Calculated properties

Crystal	Symmetry	System	Method	Remark	Result
RhAl	Pm-3m	Cl trapped at a vacancy of Rh	RPBE on rescaled r²SCAN geometries	not checked against measurements; the small cell strains the interstitial, raising its energy	log10 of the vacancies per host atom needed to trap half of the Cl (100 °C) -55.2; log10 of the vacancies per host atom needed to trap half of the Cl (400 °C) -31.1; log10 of the vacancies per host atom needed to trap half of the Cl (800 °C) -19.9
the reaction SiHN(CH3)2* → N(CH3)2* + SiH* on Mo(111)	-	-	harmonic transition-state theory on optB88-vdW//rev-vdW-DF2	the same calculation in rev-vdW-DF2 missed its lab check on barriers	log10 of the forward rate constant in s⁻¹ (200 °C) 9.0; log10 of the forward rate constant in s⁻¹ (300 °C) 9.8; log10 of the forward rate constant in s⁻¹ (400 °C) 10.4; log10 of the backward rate constant in s⁻¹ (300 °C, per site at unit coverages) 6.9
amorphous Al2O3 with 7.2 OH per nm²	-	reaction [C6H4N3]* + MoO2Cl2 → Cl* + [C6H4N3]MoO2Cl at a full inhibitor layer of benzotriazole (bound by benzotriazole + OH* → C6H4N3* + H2O; 3.6 per nm²), 1.11 nm² cell, gas at 10 Pa	transition-state theory on r²SCAN+rVV10	not checked against measurements; from a constrained structure, not a true saddle; one patch of a glass that a learned potential made; the slab has a lower form; the top may be a constrained point on the way into the layer; with estimated vibrations	log10 of the net rate per site in s⁻¹, ignoring competing reactions (250 °C) -16.5; log10 of the net rate per site in s⁻¹, ignoring competing reactions (400 °C) -13.1; log10 of the net rate per site in s⁻¹, ignoring competing reactions (550 °C) -10.9
a free-standing (110) film of 10 cation layers cut from zinc blende (F-43m) AlN	-	indexed on a 4.4 × 4.4 × 4.4 Å cell, bare	r²SCAN+rVV10	the same calculation in HSE06 missed its lab check; the k-mesh can miss a band edge	ionisation energy (from the bulk band edge, mean of both faces) 6.43 eV